Calculated properties

formula & space group & system & method & remark & result \\
\hline
GaPaRh2 & P63/mmc & - & r²SCAN & - & formation energy -0.87 eV/atom \\
EuNaO3Zn & P63mc & - & r²SCAN & the magnetic order is undecided & highest magnetic moment on any atom 5.94 μB; spontaneous magnetization 0.85 T; energetic preference for ferromagnetism over the lowest-lying alternative ordering 0.0 meV per magnetic atom \\
N3Sm2Zr & P-3m1 & - & PBE & - & formation energy -1.55 eV/atom \\
PdRu2Sb3Ti2V & Imm2 & NM calculation & r²SCAN & - & calculated energy gap 0.63 eV \\
CaF5Mn & Immm & - & r2SCAN+U & - & calculated minimum direct band gap 1.73 eV \\
AsBr3F6S3 & P1 & - & r2SCAN+D4 & - & calculated minimum direct band gap 2.38 eV \\
CsN2ORe & Pbcm & - & r²SCAN & - & crystal density 5.78 g cm⁻³; cohesive energy 4.98 eV/atom \\
CaLiN & Pnma & - & HSE06 with spin-orbit coupling & - & offset of the lowest direct bandgap above the fundamental bandgap (HSE06 hybrid functional with spin–orbit interaction) 0.00 eV; E_g(HSE06) − E_g(HSE06+SOC) 0.00 eV \\